Simulation summary

formula  symmetry  system  theory  remark  result
NiRh$_2$ZrO$_6$  No. 146  -  r2SCAN  -  ΔH$_f$ -1.72 eV/atom
TaW2B  Cmcm  (111) surface  r2SCAN  -  specific surface energy 3.45 J/m2
YScPo$_2$  No. 164  -  r2SCAN  -  ΔH$_f$ -1.07 eV/atom
Hf3NbN4  Pm-3m  -  r2SCAN  -  ΔH$_f$ -1.69 eV/atom
Pb$_2$FeNbO$_6$  No. 146  -  PBEsol+U  without LO-TO splitting  top zone-centre optical mode 774 cm-1
ZnAlAsSe  No. 25  -  r2SCAN  -  volume per atom 22.8 Å^3/atom
Be$_3$TeSe$_2$  No. 144  -  r2SCAN+rVV10  -  calculated VBM–CBM gap 2.53 eV
Be$_2$ClF$_7$  No. 40  -  r2SCAN+rVV10  -  ρ$_{calc}$ 2.28 g/cm³; energy relative to competing phases 34 meV atom⁻¹; cohesive energy 3.90 eV/atom
LiN  No. 62  temperature: 800  PET-MAD, by classical dynamics  -  mean α$_L$ (300–800 K) from uMLIP molecular dynamics 33.8 10⁻⁶/K
CdBeO$_2$  No. 122  -  HSE06  -  calculated VBM–CBM gap 2.93 eV
Fe$_3$Al$_4$Si  No. 123  -  PBEsol  -  ρ$_{calc}$ 5.31 g/cm³; energy relative to competing phases 36 meV atom⁻¹; DOS(E$_F$) 0.22 per eV per atom
CaV$_3$O$_8$  No. 11  -  r2SCAN+U  -  ρ$_{calc}$ 3.54 g/cm³; energy relative to competing phases 18 meV atom⁻¹
DyScSb$_2$  No. 166  -  r2SCAN  -  volume per atom 27.5 Å^3/atom
Sr$_6$Mg$_{23}$Bi(100) surface  No. 225  differently terminated  r2SCAN  -  specific surface energy 0.69 J/m2
GeSb$_2$(0001) surface  No. 164  -  r2SCAN+rVV10  -  workfunction 4.81 eV
V$_2$Be$_3$Si  No. 194  -  phonons alone in r2SCAN, at 300 K  -  mean free path of conduction electrons at room temperature with the r2SCAN meta-GGA 14.9 nm